Simulation summary

| compound | space group | system | method | remark | result |
|---|---|---|---|---|---|
| orthorhombic ordered Hf0.75Zr0.25O2 | Amm2 | ε_biax = +1% in the (001) plane | DFT-r2SCAN | - | lowest zone-center optical phonon frequency (negative if imaginary) 31.37 cm⁻¹; direction-averaged optical dielectric constant 4.826; orientationally averaged refractive index in the long-wavelength limit 2.197 |
| tetragonal MgY2Pd3 | P4/mmm | - | DFT-HSE06 | - | lowest zone-center optical phonon frequency (negative if imaginary) 65.27 cm⁻¹ |
| cubic BeHg3S4 | P-43m | - | DFT-PBEsol | - | lowest zone-center optical phonon frequency (negative if imaginary) 26.10 cm⁻¹; birefringence (n_e − n_o) 0.000 |
| rhombohedral FeInF6 | R-3m | - | SevenNet-l3i5 (machine-learned potential) | not the ground state | lowest zone-center optical phonon frequency (negative if imaginary) -104.9 cm⁻¹ |